Computed values

compound	symmetry	case	theory	result
TiMnIr₆	#187	-	rev-vdW-DF2	net moment 0.2 μB/atom
Sc₈AlInBi₂N₄	#44	+3% biaxial strain in the (001) plane	DFT (PBEsol)	theoretical band gap 0.0 eV
FeAs (iron monoarsenide)	#109	-	HSE06 hybrid DFT	net moment 1.5 μB/atom
B19 WIr	Pmma	+3.38% shear strain between [001] and [100]	r2SCAN meta-GGA	density of states within about 0.2 eV of the Fermi level 0.589 states/eV per atom; mean Fermi velocity 5.621 10⁵ m/s; energy relative to the unstrained cell 9.051 meV/atom; shear stress 5.814 GPa